Calculated properties

DFT-PBEsol run on As1 La1 Pt1 (space group P6₃/mmc, no. 194), Al_As, substitution level 1/12 finished: DOS within ~0.4 eV of EF = 0.353 states/eV per atom
DFT-HSE06 run on ordered Cs₀.₄Li₀.₆I (space group C2/m, no. 12) finished: minimum distance between any two atoms = 2.712 Å
r2SCAN+rVV10 run on Mg1 O3 V1 (space group Cmcm, no. 63), (010) slab, 10.1 Å thick film finished: net magnetization = 0.20 Bohr magnetons per atom
DFT (LDA) run on Al2 Cu1 Mo1 (space group Cmmm, no. 65), Nᵢ×, relative to the pure elements, supercell of 32 atoms (remark: doubtful: it includes the strain energy of another functional's geometry) finished: formation energy E_f = -1.19 eV
r2SCAN+SOC run on Ag3 Ca2 Mg1 (space group P3̄m1, no. 164) finished: DOS within ~0.4 eV of EF = 0.498 states/eV per atom
DFT-HSE06 run on B1 Ba1 Se4 Y1 (space group P2₁/m, no. 11) finished: theoretical widest band gap in the vicinity of the Fermi level = 2.256 eV, theoretical HOMO-LUMO energy gap ΔEHL = 2.256 eV
DFT-PBEsol run on Rh1 Y1 Zn4 (space group F4̄3m, no. 216), Hf_Y, substitution level 1/4 (remark: doubtful) finished: total spin moment ms of the cell = 0.172 μB, largest local spin magnetic moment μ_spin = 0.025 μB
PBEsol+DMFT run on Cu1 Fe1 O1 (space group P4/nmm, no. 129) (remark: not the ground state) finished: maximum long-time d-shell magnetic moment in the paramagnetic phase = 3.711 μB, maximum instantaneous local moment of a d shell = 3.773 μB
DFT-HSE06 run on ordered HfTa₀.₂₅Nb₀.₇₅N₂ (space group Pm, no. 6), Zr_Hf (site 3 of 4), substitution level 1/8 finished: substitutional energy = -0.11 eV
GLLB-SC run on Ba1 Pb4 S3 Te2 (space group Imm2, no. 44) finished: hole eff. mass (directional harmonic avg.) = 0.203 m₀
r2SCAN+rVV10 run on Fe2 Ir1 Rh6 (space group C2/m, no. 12) finished: DOS within ~0.2 eV of EF = 1.162 states/eV per atom, degree of spin polarisation around EF = 19.11 %, largest local spin magnetic moment μ_spin = 3.286 μB
r2SCAN+D3(BJ) run on In6 S2 Se3 Te1 (space group P3m1, no. 156), P_S (site 1 of 2), P doping level: 25% finished: unit-cell edge length a = 4.053 Å, lattice constant c = 24.90 Å, ⟨d⟩ from the doped site to its 3 NNs = 2.483 Å, change in average atomic volume = 0.422 %
r2SCAN+rVV10 run on L12 Mn₃Sb (space group Pm3̄m, no. 221), (111) slab, 8.7 Å thick film finished: DOS within ~0.2 eV of EF = 0.856 states/eV per atom, degree of spin polarisation around EF = -60.93 %, largest local spin magnetic moment μ_spin = 4.144 μB
DFT-r2SCAN run on Ag1 Cu1 Zn2 (space group R3̄m, no. 166) finished: DOS within ~0.2 eV of EF = 0.255 states/eV per atom, avg. Fermi velocity vF = 11.73 10⁵ m/s
DFT-PBEsol run on Cu1 Rh2 Sc4 Zn1 (space group R3̄m, no. 166), (101̄0) slab, 3.9 Å thick film finished: E_surf = 1.58 J m⁻²
DFT-r2SCAN run on Ir3 Ni1 Si2 (space group P4̄m2, no. 115), V_Ni×, supercell size: 24 atoms finished: mean outward displacement of first-shell atoms from the defect site = -0.009 Å, maximum host-atom displacement Δr_max = 0.009 Å
DFT-HSE06 run on Ag2 O4 Si1 Zn1 (space group Pc, no. 7), Hg_Zn, substitution level 1/4 finished: substitutional energy = 3.18 eV
B3LYP run on Ag1 As3 Si2 (space group Cc, no. 9) finished: volume per atom = 23.4 Å^3/atom
DFT-r2SCAN run on CoPtCu (space group I4mm) (remark: doubtful: it includes the strain energy of another functional's geometry) finished: E_f = -0.03 eV/atom
DFT-r2SCAN run on Ba1 Ga2 Ge2 (space group Cmcm, no. 63), (010) slab, 10.7 Å thick film finished: theoretical VBM–CBM gap = 0.00 eV
DFT-HSE06 run on Ba2RuZnN (space group P4/mmm), O substituting for N, 1 in 6 finished: substitutional energy = -2.47 eV
vdW-DF3-opt2 run on ScVFe2 (space group P4/mmm) finished: incompressibility = 179 GPa
DD-r2SCANH run on Mg2Cd5HgTe8 (space group Cm), Sb substituting for Te (site 4 of 6), 6.25% Sb finished: theoretical HOMO-LUMO energy gap ΔEHL = 0.000 eV
DFT-HSE06 run on Al3 Mo5 (space group I4/mcm, no. 140), (001) slab, 4.4 Å thick film finished: theoretical VBM–CBM gap = 0.00 eV